Q: What does PBEsol give for the symmetric Σ = 67 (972) [1̄11] tilt boundary in fcc rhodium (remark: not checked against measurements)?
A: The work of separation is 4.16 J/m².

Q: What does r²SCAN give for boron-site phosphorus (P_B) in cubic BN (space group F4̄3m, No. 216)?
A: The distance from the P atom to its nearest neighbour, N (charge +2) is 1.61 Å, the displacement of the P atom from the lattice site (charge +2) is 0.00 Å, the distance from the P atom to its nearest neighbour, N (charge +1) is 1.64 Å, the displacement of the P atom from the lattice site (charge +1) is 0.20 Å, the distance from the P atom to its nearest neighbour, N (charge 0) is 1.64 Å and the displacement of the P atom from the lattice site (charge 0) is 0.33 Å.